DFT results

clean NiAl(110) slab, Ni atom (bonded to 4 C, and to 2 Ni and 2 Al of the surface) of intact adsorbed Ni(CO)4, coverage 1.08 per nm² by PBEsol ΔSCF on r2SCAN+rVV10 geometries (remark: its lab check passed, but had no case like this; partly dissociated, with a bond stretched by over 18%; at best metastable, as a reacted form is lower; less sure for a transition metal in a compound) => binding energy of the Ni 2p3/2 photoemission line (zero at the Fermi level, calibrated using one measured line) 854.16 eV, XPS chemical shift of Ni 2p3/2 from the substrate component 1.29 eV
clean NiSi(010) surface (indexed in Pnma with b as the shortest axis), surface Ni atom (bonded to H and 4 Si, and to Si of the adsorbate; 0.2 Å above the adsorbate-free surface's top heavy atom; one of 2 alike) beside intact adsorbed trisilylamine, coverage 0.89 per nm² by r2SCAN ΔSCF on r2SCAN+rVV10 geometries (remark: its lab check passed, but had no case like this; the thin slab distorts; the surface is metastable, as it has a lower form; partly dissociated, with a bond stretched by over 18%; its calibration, in a metal, may not carry over; at best metastable, as a reacted form is lower) => binding energy of the Ni 2p3/2 photoemission line (zero at the Fermi level, calibrated using one measured line) 853.76 eV